DFT results

formula  symmetry  method  net magnetic moment μ [μB per atom]
BeCO3  P21  DFT-HSE06  0.00